| compound | space group | system | measured | functional | remark | result |
|---|---|---|---|---|---|---|
| HfMoN2 | P-6m2 | - | - | PBEsol | - | unit cell dimension a 3.605 Å; lattice parameter c 4.385 Å; mass density 10.18 g/cm^3; nearest-neighbor distance averaged over all atoms 2.081 Å; min. internuclear distance 2.081 Å |
| TiMoTe4 | P-6m2 | Sb substituting for Te (next to 3 Mo), 1 in 16 | - | LDA | doubtful: it includes the strain energy of another functional's geometry | substitution energy 1.04 eV |
| scandium indium oxide (ScInO3) | R-3 | - | - | PBEsol | - | hole eff. mass (directional harmonic avg.) 1.776 mₑ; Voigt–Reuss–Hill shear modulus 72.46 GPa; VRH Young's modulus 191.3 GPa; elastic stiffness coefficient c11 301.8 GPa; elastic stiffness coefficient c12 157.3 GPa |
| Sr2Cl2BrI | R3m | - | - | PBE | - | unit cell dimension a 4.827 Å; lattice parameter c 31.80 Å; mass density 3.517 g/cm^3; nearest-neighbor distance averaged over all atoms 3.055 Å; min. internuclear distance 2.938 Å |
| cobalt nickel silicide (CoNiSi4) | R-3m | (11-20)-oriented surface, 5.7 Å slab | - | rev-vdW-DF2 | - | workfunction 4.97 eV |
| anti-NiAs-type niobium(III) nitride | - | S_N, 1 of 18 replaced | - | MACE-MPA-0 (machine-learned potential) | - | substitution energy 2.73 eV |
| CaMnBi2 | P4/nmm | (100) surface, 9.1 Å film | - | r2SCAN | not the ground state; doubtful: it includes the strain energy of another functional's geometry | E_surf 0.64 J/m^2 |
| Mg4AsBr4Cl | P-6 | - | - | r2SCAN | - | B_0 33 GPa |
| Cr3Si-type V3Au | - | Cd_Au, 1 of 8 replaced | - | PET-OMat-S (machine-learned potential) | - | substitution energy 1.50 eV |
| AlInGa4P4As2 | Cm | (010) surface, 11.9 Å film | - | PBE | doubtful: it includes the strain energy of another functional's geometry | E_surf 0.73 J/m^2 |
| gallium indium nitride (GaIn3N4) | P-43m | Va_In (q = 0), 32-atom supercell, elemental reference states | - | PBE | - | ΔE_f 5.70 eV |
| AlIn5PNAs3Sb | P1 | - | - | PBEsol | doubtful: it includes the strain energy of another functional's geometry | mixing enthalpy with respect to P1 AlIn5P2As3Sb and P1 AlIn5N2As3Sb 8.980 meV/atom |
| MoSeS (molybdenum sulfoselenide) | C2/m | - | - | r²SCAN+rVV10 | doubtful: it includes the strain energy of another functional's geometry | formation energy from the elements -0.90 eV per atom |
| GaP (gallium monophosphide) | R-3m | (0001)-oriented surface, 6.4 Å slab | GaP (F-43m): electron affinity 3.7 eV | r2SCAN | - | electron affinity 2.83 eV |
| TiO2 (titanium(IV) oxide) | - | (110) surface slab, thickness ≈ 8 Å, Se substituted for the outermost O | - | PBEsol | - | theoretical E_g 0.00 eV |
| Sb2STe2 | P1 | neutral Te-on-S antisite (site 1 of 3), 30-atom cell, from the pure elements | - | PBE+D3 | - | ΔE_f 0.13 eV |
| Sc4COCl4 | P2/m | - | - | SevenNet-l3i5 (machine-learned potential) | doubtful: it includes the strain energy of another functional's geometry | formation energy from the elements -1.99 eV per atom |
| Zn3S2Se | Imm2 | (010) surface, 5.8 Å film | - | optB88-vdW | doubtful: it includes the strain energy of another functional's geometry | E_surf 0.66 J/m^2 |
| Li2In2Ta3NbN8 | C222 | - | - | r2SCAN | - | theoretical E_g 0.00 eV |
| beryllium mercury zinc telluride (BeHgZn2Te4) | Pm | - | - | HSE06@PBE | - | theoretical largest energy gap near the Fermi level 1.683 eV; theoretical HOMO-LUMO energy gap ΔE_HL 1.683 eV |
| θ-TaN | P-6m2 | (11-20) surface, 5.9 Å film | - | r2SCAN | - | electronic density of states near the Fermi level (within about 0.2 eV) 0.543 states/eV per atom |
| rock salt caesium fluoride | - | O_i (q = 0), calculated in a cell of 32 atoms | - | PBE | - | largest host-atom relaxation distance 0.740 Å |
| tungsten molybdenum selenide (WMoSe4) | Pmma | 2D form, 2-layer | - | LDA | - | ionisation energy 5.26 eV |
| hafnium zirconium oxide (HfZr4O10) | I4/m | Va_O (q = 0) (next to 4 Zr), calculated in a cell of 45 atoms | - | PBE | - | avg. 1NN radial relaxation around the defect (+ outward, − inward) 0.183 Å; largest host-atom relaxation distance 0.496 Å |